DFT results

trigonal Zn2CaP2 [P-3m1] (+3% biaxial strain in the (0001) plane) was studied in PBEsol, where its ΔE vs. the undeformed cell equals 16.82 meV per atom and its half-trace of the in-plane stress tensor (compression negative) equals 4.706 GPa.

Within PBEsol, tetragonal Ga2SiSe [I-42d] (+0.5% biaxial strain in the (100) plane) is found to have a ΔE vs. the undeformed cell of 0.325 meV per atom and a half-trace of the in-plane stress tensor (compression negative) of 0.450 GPa.

Within MS0, monoclinic Ag2SiS3 [Cc] (-3% uniaxial strain along [010], other dimensions held) is found to have a ΔE vs. the undeformed cell of 6.232 meV per atom and a uniaxial stress (tension positive) of -3.090 GPa.

Within PBEsol, corundum-type In2O3 [R-3c] (+1.5% biaxial strain in the (11-20) plane) is found to have a ΔE vs. the undeformed cell of 4.066 meV per atom and a half-trace of the in-plane stress tensor (compression negative) of 3.342 GPa.

Within PET-OMat-S+D3(BJ) (machine-learned potential), rhombohedral Al2YSc2N5 [R3m] (+3% biaxial strain in the (0001) plane, other dimensions held) is found to have a ΔE vs. the undeformed cell of 29.30 meV per atom and a half-trace of the in-plane stress tensor (compression negative) of 13.77 GPa.

Within r2SCAN, SrLaAuSTe2 [Cmcm] (-0.8% biaxial strain in the (001) plane) is found to have a ΔE vs. the undeformed cell of 1.075 meV per atom and a half-trace of the in-plane stress tensor (compression negative) of -0.750 GPa.

Within PET-OMAD-S (machine-learned potential), orthorhombic HfSiC2 [Pmc21] (-3.6% biaxial strain in the (001) plane) is found to have a ΔE vs. the undeformed cell of 37.55 meV per atom and a half-trace of the in-plane stress tensor (compression negative) of -12.09 GPa.

orthorhombic Bi2Ti4Sb5As [Amm2] (+2.4% biaxial strain in the (010) plane, other dimensions held) was studied in PET-OMat-S (machine-learned potential), where its ΔE vs. the undeformed cell equals 15.78 meV per atom and its half-trace of the in-plane stress tensor (compression negative) equals 4.411 GPa.

Within LDA, monoclinic HgCd2MgS4 [Pm] (-2.4% uniaxial strain along [001]) is found to have a ΔE vs. the undeformed cell of 1.939 meV per atom and a uniaxial stress (tension positive) of -1.105 GPa.

Within r2SCAN, rhombohedral SrBa2H3O3Br3 [R3] (+2% uniaxial strain along [11-20], other dimensions held) is found to have a ΔE vs. the undeformed cell of 1.687 meV per atom and a uniaxial stress (tension positive) of 1.261 GPa.

Within GFN1-xTB (tight binding), tetragonal B2AsN [P-4m2] (+1% biaxial strain in the (001) plane) is found to have a ΔE vs. the undeformed cell of 2.520 meV per atom and a half-trace of the in-plane stress tensor (compression negative) of 4.188 GPa.

tetragonal Mg5SSe4 [I4/mmm] (-1.5% biaxial strain in the (001) plane) was studied in PBEsol, where its ΔE vs. the undeformed cell equals 4.413 meV per atom and its half-trace of the in-plane stress tensor (compression negative) equals -2.442 GPa.

tetragonal Zn2Cu4Y [I4/mmm] (+2.25% biaxial strain in the (001) plane, other dimensions held) was studied in SevenNet-0 (machine-learned potential), where its ΔE vs. the undeformed cell equals 9.989 meV per atom and its half-trace of the in-plane stress tensor (compression negative) equals 4.494 GPa.

Within LDA, tetragonal HgCs2GeSe4 [I-42m] (-1.2% uniaxial strain along [110]) is found to have a ΔE vs. the undeformed cell of 0.236 meV per atom and a uniaxial stress (tension positive) of -0.198 GPa.

Within r2SCAN, cubic IrNaCs2Cl6 [Fm-3m] (+0.8% uniaxial strain along [110]) is found to have a ΔE vs. the undeformed cell of 0.189 meV per atom and a uniaxial stress (tension positive) of 0.273 GPa.

Within SevenNet-0 (machine-learned potential), orthorhombic ZrHfFe2Mn2Si4 [C222] (+5.4% shear strain between [010] and [001]) (remark: doubtful: it relaxed to a cell whose proportions differ from the given one's by over 8%) is found to have a ΔE vs. the undeformed cell of 7.803 meV per atom and a shearing stress (τ) of 3.345 GPa.

Ag2CdZrS4 [I-42m] (-1.5% biaxial strain in the (100) plane) was studied in mBEEF, where its ΔE vs. the undeformed cell equals 1.645 meV per atom and its half-trace of the in-plane stress tensor (compression negative) equals -0.617 GPa.

alpha-Bi2SeO5 (+1.6% uniaxial strain along [001], other dimensions held) was studied in rVV10, where its ΔE vs. the undeformed cell equals 1.467 meV per atom and its uniaxial stress (tension positive) equals 1.775 GPa.

rhombohedral Cs3PS3 [R3m] (+1.5% uniaxial strain along [1-100], other dimensions held) was studied in LDA, where its ΔE vs. the undeformed cell equals 0.461 meV per atom and its uniaxial stress (tension positive) equals 0.398 GPa.

Within MEAM (force field), Pd4Ni [I4/mmm] (-1% uniaxial strain along [110]) is found to have a ΔE vs. the undeformed cell of 0.412 meV per atom and a uniaxial stress (tension positive) of -0.922 GPa.

Within rev-vdW-DF2, tetragonal GaCu2BTe4 [I-4] (-0.5% uniaxial strain along [100]) is found to have a ΔE vs. the undeformed cell of 0.082 meV per atom and a uniaxial stress (tension positive) of -0.243 GPa.

SrPtTeO6 [P312] (-3% biaxial strain in the (0001) plane) was studied in LDA, where its ΔE vs. the undeformed cell equals 22.30 meV per atom and its half-trace of the in-plane stress tensor (compression negative) equals -8.712 GPa.

monoclinic PbSnIn8 [C2/m] (-0.8% biaxial strain in the (010) plane) was studied in HSE06 (remark: doubtful: the k-mesh, or the interpolation on it, may be too coarse), where its ΔE vs. the undeformed cell equals 0.626 meV per atom.

cubic double perovskite strontium aluminum tantalate (+2% biaxial strain in the (110) plane) was studied in PET-OMat-S+D3(BJ) (machine-learned potential), where its ΔE vs. the undeformed cell equals 10.42 meV per atom and its half-trace of the in-plane stress tensor (compression negative) equals 6.755 GPa.

Within MACE-MPA-0+D3(BJ) (machine-learned potential), YSeI [Pmmn] (-2% biaxial strain in the (001) plane) is found to have a ΔE vs. the undeformed cell of 6.290 meV per atom and a half-trace of the in-plane stress tensor (compression negative) of -1.474 GPa.

orthorhombic GaInPSb [Pmm2] (+3% biaxial strain in the (100) plane, other dimensions held) was studied in PBEsol, where its ΔE vs. the undeformed cell equals 19.81 meV per atom and its half-trace of the in-plane stress tensor (compression negative) equals 3.756 GPa.

Within r²SCAN+D3(BJ), CoAsO4 [C2/m] (+2.4% biaxial strain in the (100) plane, other dimensions held) is found to have a ΔE vs. the undeformed cell of 19.37 meV per atom and a half-trace of the in-plane stress tensor (compression negative) of 11.96 GPa.

Within PET-OMAD-S (machine-learned potential), α-SnWO4 (+2.25% biaxial strain in the (100) plane) is found to have a ΔE vs. the undeformed cell of 6.781 meV per atom and a half-trace of the in-plane stress tensor (compression negative) of 3.442 GPa.

Within HSE06, tetragonal NiCoLaAs2 [I-4m2] (-2% uniaxial strain along [001]) (remark: doubtful) is found to have a ΔE vs. the undeformed cell of 1.593 meV per atom and a uniaxial stress (tension positive) of -1.187 GPa.

rhombohedral cadmium(II) oxide [R3m] (+2% uniaxial strain along [0001]) was studied in LDA, where its ΔE vs. the undeformed cell equals 1.087 meV per atom and its uniaxial stress (tension positive) equals 1.153 GPa.

Within LDA, cubic AlIrTaLi [F-43m] (+4.5% biaxial strain in the (001) plane) is found to have a ΔE vs. the undeformed cell of 47.22 meV per atom and a half-trace of the in-plane stress tensor (compression negative) of 11.74 GPa.

tetragonal Be4CsP3 [P4/mmm] (+2% uniaxial strain along [100]) was studied in GAM, where its ΔE vs. the undeformed cell equals 2.888 meV per atom and its uniaxial stress (tension positive) equals 2.752 GPa.